formula & symmetry & system & theory & remark & result \\
\hline
Al2O3 & - & recoiling O atom, corundum structure, bonded to 4 Al, 190-atom cell at 0 K, kicked about 3° off [11-20], 24° from pointing at a bonded neighbour, on a line that passes 0.2 Å from the O atom 4.8 Å ahead, one trajectory after a recoil of 42.8 eV & RPBE on r²SCAN geometries & not checked against measurements & stored energy E_stored of the displacement damage after structural relaxation 11.25 eV \\
anatase TiO2 & I41/amd & Sn on Ti's site, in its lowest form at each charge & HSE & not checked against measurements & Ω_rel for q = +1 with E_F at the valence-band maximum 8.7 Å^3; charge-state +1 relaxation volume, Fermi level pinned to the conduction band edge 8.5 Å^3 \\
GeH4 adsorbate on Si(110) with a complete Si–H termination layer & - & undissociated, 0.80 molecules/nm² & rev-vdW-DF2//r²SCAN+rVV10 & not checked against measurements & ΔE_ads (negative means binding) -0.15 eV \\
amorphous InGaZnO4 & - & O atom (bonded to 2 In and 2 Zn; 2.63 Å from the defect) at an O vacancy holding two H (charge 0; as two H on metals; the missing O was bonded to 1 In and 2 Ga; nearest metals Ga at 2.0 Å, Ga at 2.0 Å, In at 2.4 Å, Zn at 2.9 Å and Zn at 3.0 Å) & HSE06 on r²SCAN geometries & such values missed their lab check; a learned potential made the glass & ¹⁷O QCC (C_Q) 1.86 MHz \\
dried amorphous SiO2, with strained, exposed Si and 1.4 free OH per nm² & - & O atom (in C4H8O; bonded to C, and to Si of the surface) of reacted butanal (inserted into a surface Si-O bond), coverage 0.69 per nm² & r²SCAN on r²SCAN+rVV10 geometries & one small patch, and a learned potential made the glass; the surface is metastable, as it has a lower form; other products may be lower & Bader charge on O in the ground state -1.40 e; final-state Bader charge of O, including the core-hole charge -0.79 e; change in adsorbate Bader electron population from the ground state to the core-hole state (overestimates electron transfer) 0.25 \\
monoclinic HfO2(010) sandwiched between TiN(001) electrodes & - & O atom (bonded to 3 Hf at 2.01 to 2.25 Å; 2.8 Å from the defect's centre; 3.0 Å into the monoclinic HfO2(010) from the electrode's outer plane) at a Ti vacancy (in the electrode's outer plane) in a stack & PBEsol ΔSCF on r²SCAN geometries & atoms' shifts narrowly missed their lab check; one small model of the interface; the stack has a lower, rebuilt form; the oxide's binding energies are probably too high & BE(O 1s) from the Fermi level after calibration against a single measured line 530.28 eV \\
gallium monoarsenide (GaAs) & - & diffusion of Ga-site Y via Ga vacancies, path: the lowest for long-range travel, charge -3 & r²SCAN & - & migration barrier 2.33 eV \\
β-Si3N4(0001) with 6.0 NH2 and 6.0 NH per nm² & - & C atom (in C4H12NSi; bonded to 3 H and C; one of 3 alike) of the adsorbed product of the step N-H* + SiH2(NHtBu)2 → N-SiH2(NHtBu)* + tBuNH2, coverage 0.67 per nm² & r²SCAN+rVV10 & the product may have lower forms & d_C-H 1.09 angstrom; C-C bond distance 1.53 angstrom; perpendicular height above the outermost heavy atom of the adsorbate-free substrate 4.2 angstrom \\
alpha-aluminium trifluoride & - & B on the F site & DD-RSH-CAM & this charge state isn't settled & nearest-neighbour B–F distance, charge state +4 1.36 angstrom; off-center displacement of B (charge state +4) 1.97 angstrom; nearest-neighbour B–F distance, charge state +2 1.32 angstrom; off-center displacement of B (charge state +2) 1.32 angstrom; nearest-neighbour B–F distance, charge state +1 1.35 angstrom; off-center displacement of B (charge state +1) 0.94 angstrom \\
Si-rich a-SiN:H (13% H) containing one added Mo atom & - & q = +2, average of the lowest-energy sites of the cells & r²SCAN & the glass is a bond-switching model & total spin moment M_tot 0 μB \\
antimony–lanthanum neutral-atom pair in isolation & - & lowest electronic state found, relative to the separated-atom limit & scalar-relativistic ωB97M-V & not checked against measurements & interatomic potential at 0.8 Å 775.3 eV; interatomic potential at 0.9 Å 494.4 eV; interatomic potential at 1 Å 320.2 eV; interatomic potential at 1.1 Å 213.5 eV; interatomic potential at 1.2 Å 146.3 eV; interatomic potential at 1.3 Å 102.0 eV \\
zinc-blende BP & F-43m & interstitial As, charge -1, no free-carrier scattering & PBEsol (partly with r²SCAN force constants) + T-matrix and Boltzmann transport & the same calculation in r2SCAN missed its lab check on dopants that give free carriers; rough, as it's largely extrapolated to long waves; from a small supercell, whose images affect the defect strongly & phonon thermal conductivity at 300 K and a defect density of 1 × 10²¹ cm⁻³ 41.6 W m-1 K-1 \\
4H-carborundum & P63mc, no. 186 & interstitial Cr (Cr_i) diffusion, path: the lowest for long-range travel within one plane, charge 0 & r²SCAN & a change of spin could lower the barrier; the supercell may bias an open shell's anisotropy; not checked against measurements & biaxial strain sensitivity of the activation energy for migration, (001) plane, tension positive 47 meV/%; (∂E_m/∂ε)_min over orientations, uniaxial stress along [100], tension positive -13 meV/%; maximum strain derivative of the migration barrier over orientations, uniaxial stress along [100] (tensile strain positive) 53 meV/% \\
cubic elemental tantalum (Ta) & Im-3m, no. 229 & under isotropic tensile stress & r²SCAN & not checked against measurements; in r2SCAN an instability sets in before the peak & first-peak true stress of the perfect crystal under hydrostatic tensile loading 38.4 GPa; average linear strain (engineering) at peak stress 18 %; theoretical strength σ_th as a fraction of the triaxial elastic modulus 3B 0.063 \\
gaseous SeMe(NCO) & - & - & PBE0-D3(BJ) & - & dipole moment 3.17 D; HOMO eigenvalue -6.46 eV; calculated HOMO–LUMO gap 5.01 eV; zero-point energy (ZPE) 132.7 kJ mol⁻¹; absolute entropy at 298 K (standard state) 339 J/(mol K); harmonic frequency of the strongest IR band 2343 1/cm \\
bare NiSi(010), in the setting Pnma, whose b is the shortest axis & - & Co atom (bonded to 4 C, and to 2 Si and 2 Ni of the surface) of intact adsorbed CoCp(CO)2, coverage 0.89 per nm² & r²SCAN ΔSCF on r²SCAN+rVV10 geometries & not checked against measurements; the thin slab distorts; the surface is metastable, as it has a lower form; partly dissociated, with a bond stretched by over 18%; a bond of the surface opens; less sure for a transition metal in a compound & core-level Co 2p3/2 binding-energy shift (relative to Co bonded to 7 C in gaseous CoCp(CO)2, after adding the adsorbate-free surface's work function) -2.95 eV; initial-state part of the Co 2p3/2 shift (relative to Co bonded to 7 C in gaseous CoCp(CO)2, after adding the adsorbate-free surface's work function) 0.01 eV; final-state (screening) part of the Co 2p3/2 shift (relative to Co bonded to 7 C in gaseous CoCp(CO)2, after adding the adsorbate-free surface's work function) -2.96 eV \\
clean TiN(100) & - & reaction RuO4 → RuO3* + O* at a full inhibitor layer of butanethiol (bound by BuSH → C4H9S* + ½ H2; 5.6 per nm²), less one molecule per cell,, 10 Pa gas pressure, 1.78 nm² cell & transition-state theory on rev-vdW-DF2//r²SCAN+rVV10 & not checked against measurements; from a constrained structure, not a true saddle; its electronic state is in doubt; the inhibitors move aside, over an unknown barrier; the reference layer relaxed to a lower form; the top may be a constrained point on the way into the layer; with estimated vibrations & log10(k_−1/s⁻¹) for the reverse step at 250 °C -25.4; base-10 logarithm of the reactive sticking coefficient, 250 °C -3.5 \\
zinc monoxide (ZnO) & - & Mn on the Zn site, μ_tot(q = +1) = 4 μB, μ_tot(q = 0) = 5 μB & DD-r²SCAN + one-dimensional multiphonon theory with HSE06 coupling & the carrier changes its orbital on the way; from an extrapolated curve; such values missed their lab check badly, and real capture can be far faster & direct NMP hole capture cross section, 300 K, charge state 0 5.4e-15 cm² \\
interstitial O2 in a-InGaZnO with In:Ga:Zn = 1:3:6 & - & void-adjacent site where it sits as triplet O2 in charge state 0, neither O bonded to a metal, E_F at the CBM, relative to O2 gas & r²SCAN & a learned potential made the glass; not checked against measurements, and a related check on crystals missed; without dispersion; one site in one model & E^f (q = 0) 0.54 eV \\
SrAuIn & Pnma & r2SCAN structure, axes b < a < c & r²SCAN & - & ballistic-limit conductance per cross-sectional area, current crossing the (001) plane 0.295 ×10¹⁵ S/m²; ballistic-limit conductance per cross-sectional area, current crossing the (100) plane 0.235 ×10¹⁵ S/m²; ballistic-limit conductance per cross-sectional area, current crossing the (010) plane 0.307 ×10¹⁵ S/m²; ballistic-limit conductance per cross-sectional area, current crossing the (110) plane 0.293 ×10¹⁵ S/m²; ballistic-limit conductance per cross-sectional area, current crossing the (101) plane 0.272 ×10¹⁵ S/m²; ballistic-limit conductance per cross-sectional area, current crossing the (011) plane 0.313 ×10¹⁵ S/m² \\
B(OH)3 → B(OH)2 + OH (gas phase) & - & - & ωB97M-V//ωB97X-D3(BJ) & not checked against measurements & bond strength (BDE, 0 K) 6.32 eV \\
Ce:HfO2 in the antipolar Pbca phase, 6.25 cation% Ce & - & in-plane lattice fixed to the polar phase's (001) plane at -3% biaxial strain, most stable orientation of this phase, one Hf30Ce2O64 special quasirandom structure & GGA-PBEsol & not checked against measurements & ΔE relative to the polar Pca2_1 film -83.8 meV per formula unit \\
monoclinic ZrO2 & P21/c & Cl on O's site next to a vacancy of O, charge -2, spin 1/2, on the O site with 4 Zr at a mean 2.21 Å and the O site with 3 Zr at a mean 2.09 Å, about C1 symmetry, nucleus: Zr with 6 O at 2.08 to 2.28 Å, 3.28 Å from the atom with the most spin & r²SCAN on HSE06 geometries & hardly checked against measurements for such a metal; the orbital term is left out, and may be large; the isotropic part lacks core polarization; in a test radical the isotropic part was over 25% off the all-electron value & b(⁹¹Zr) (axial hf coupling, A∥ = a + 2b) 4.05 MHz \\
bare Ru(0001) & - & reaction Ta(NtBu)(NMe2)3 → Ta(NtBu)(NMe2)2* + NMe2* (Ta(NtBu)(NMe2)3 = (tert-butylimido)tris(dimethylamido)tantalum), 1.01 nm² cell & r²SCAN+rVV10 & not checked against measurements & reaction energy to the adsorbed products, relative to the separated reactants -4.38 eV \\